DFT (r2SCAN) gives Ca2 Pb1 Se3 Sr1 Te1 (No. 6) (remark: doubtful) an orientationally averaged effective hole mass (harmonic average) of 1.004 m_e.